Computed values

r2SCAN predicts that the (10-11) surface of NiAs-type CrSb in P63/mmc (ending in Cr over Sb and, on the other side, ending in Sb over Cr) has a mean E_surf of 1.15 J m⁻² and an isotropic part of the mean tensile surface stress of 0.5 N/m. r2SCAN gives the TiTa₃N₄(211) surface in Pm3̄m, #221 (top layer Ta₂N₂, then TiTaN₂ and, on the other side, top layer TiTaN₂, then Ta₂N₂) a mean E_surf of 1.89 J m⁻² and an isotropic part of the mean tensile surface stress of 1.0 N/m. r2SCAN gives the ScIr₃B₄(112̄0) surface in P6₃/m, #176 (top layer Sc₂B₂, then B and, on the other side, top layer B, then Ir) a mean E_surf of 2.59 J m⁻² and an isotropic part of the mean tensile surface stress of 2.6 N/m. r2SCAN predicts that the (010) surface of Ba8In8O19 in Cm (ending in Ba over In2O4 and, on the other side, ending in 3 Ba over 4 O) has a mean E_surf of 0.92 J m⁻², an unoccupied surface-state position below the conduction band edge of 0.41 eV and an isotropic part of the mean tensile surface stress of 0.9 N/m. r2SCAN predicts that the Ba₂Mn₃Sb₂O₂(101) surface in I4/mmm, #139 (top layer MnO, then Sb and, on the other side, top layer Sb, then Mn) has a mean E_surf of 0.83 J m⁻² and an isotropic part of the mean tensile surface stress of 0.4 N/m. r2SCAN predicts that the Hf₃SiN(001) surface in Cmcm, #63 (top layer HfSi, then Hf and, on the other side, top layer Hf, then N) has a mean E_surf of 2.41 J m⁻² and an isotropic part of the mean tensile surface stress of 2.9 N/m. r2SCAN predicts that the (100) surface of Sc2Rh5ZnB2 in P4/mbm (ending in Rh over B and, on the other side, ending in RhZn over Rh) has a mean E_surf of 2.27 J m⁻² and an isotropic part of the mean tensile surface stress of 1.5 N/m. r2SCAN gives the TmNi₄Cd(111) surface in F4̄3m, #216 (top layer a half-occupied layer of Cd, then Ni and, on the other side, top layer a half-occupied layer of Cd, then 3 Ni) a mean E_surf of 1.95 J m⁻² and an isotropic part of the mean tensile surface stress of 1.7 N/m. r2SCAN gives the (101) surface of PrCo2In in Pmma (ending in Co over In and, on the other side, ending in Pr over Co) a mean E_surf of 1.27 J m⁻² and an isotropic part of the mean tensile surface stress of 1.4 N/m. r2SCAN gives the MnPt₇(110) surface in Fm3̄m, #225 (top layer 4 Pt, then MnPt₃ and, on the other side, top layer MnPt₃, then 4 Pt) a mean E_surf of 2.09 J m⁻² and an isotropic part of the mean tensile surface stress of 2.2 N/m. r2SCAN predicts that the Ca₅MgZn₂(110) surface in I4/mcm, #140 (top layer Ca₄Zn₂, then Zn and, on the other side, top layer Zn, then 2 Ca) has a mean E_surf of 0.68 J m⁻² and an isotropic part of the mean tensile surface stress of 0.2 N/m. r2SCAN gives the (011) surface of CuGaSeS in I212121 (ending in Cu over Se and, on the other side, ending in S over Ga) a mean E_surf of 0.50 J m⁻² and an isotropic part of the mean tensile surface stress of 0.1 N/m. r2SCAN predicts that the B20 NiSi(111) surface in P2₁3, #198 (top layer Ni, then 3 Si and, on the other side, top layer Si, then 3 Ni) has a mean E_surf of 1.08 J m⁻² and an isotropic part of the mean tensile surface stress of 4.3 N/m. r2SCAN predicts that the TaNb₂Ir(001) surface in P4₂/mmc, #131 (top layer a half-occupied layer of Ta, then Nb₂Ir) has a mean E_surf of 2.92 J m⁻² and an isotropic part of the mean tensile surface stress of 3.2 N/m. r2SCAN predicts that the Pt₈In₂As(101) surface in P4/mmm, #123 (top layer Pt, then Pt and, on the other side, top layer Pt, then In) has a mean E_surf of 1.68 J m⁻² and an isotropic part of the mean tensile surface stress of 1.4 N/m. r2SCAN predicts that the (10-11) surface of SrPt2Al in R-3m (ending in Sr over Pt and, on the other side, ending in Pt over Sr) has a mean E_surf of 1.22 J m⁻² and an isotropic part of the mean tensile surface stress of 1.9 N/m. r2SCAN predicts that the Ca₅Ag₂Ga(110) surface in I4/mcm, #140 (top layer Ag, then 2 Ca and, on the other side, top layer Ca₄Ag₂, then Ag) has a mean E_surf of 0.73 J m⁻² and an isotropic part of the mean tensile surface stress of 0.4 N/m. r2SCAN predicts that the BaSr₃Zr₄O₁₂(010) surface in Pm, #6 (top layer Sr₂O₂, then 2 O and, on the other side, top layer 2 O, then 2 Zr) has a mean E_surf of 1.23 J m⁻², an energy of occupied surface states above the valence band maximum of 0.77 eV and an isotropic part of the mean tensile surface stress of 0.8 N/m. r2SCAN predicts that the Mg₂CoIr₅B₂(100) surface in P4/mbm, #127 (top layer B, then Ir and, on the other side, top layer Mg, then Ir) has a mean E_surf of 2.37 J m⁻² and an isotropic part of the mean tensile surface stress of 1.4 N/m. r2SCAN gives the WRu₇(101̄0) surface in P6̄m2, #187 (top layer 2 Ru, then WRu and, on the other side, top layer 2 Ru, then 2 Ru and WRu) a mean E_surf of 2.99 J m⁻² and an isotropic part of the mean tensile surface stress of 3.6 N/m. r2SCAN gives the (301) surface of Sr2YCu2GaO7 in Ima2 (ending in O (out of SrO3) over CuGa and O and, on the other side, ending in Cu over SrO2 (out of SrO3) and YO) a mean E_surf of 1.31 J m⁻² and an isotropic part of the mean tensile surface stress of 0.5 N/m. r2SCAN+rVV10 predicts that the La₈GeAs₃Se₄(0001) surface in R3̄m, #166 (top layer a half-occupied layer of Se, then 4 La) has a mean E_surf of 1.24 J m⁻² and an isotropic part of the mean tensile surface stress of 0.0 N/m. r2SCAN gives the BaSrLaBiO₆(010) surface in P1̄, #2 (top layer O, then O and O and, on the other side, top layer O, then O and Sr) a mean E_surf of 0.98 J m⁻², an energy of occupied surface states above the valence band maximum of 0.50 eV, an unoccupied surface-state position below the conduction band edge of 0.37 eV and an isotropic part of the mean tensile surface stress of 0.4 N/m. r2SCAN gives the MoBe₁₂(101) surface in I4/mmm, #139 (top layer a half-occupied layer of Be, then Be and 4 Be and, on the other side, top layer a half-occupied layer of Be, then MoBe₄) a mean E_surf of 2.48 J m⁻² and an isotropic part of the mean tensile surface stress of 1.6 N/m.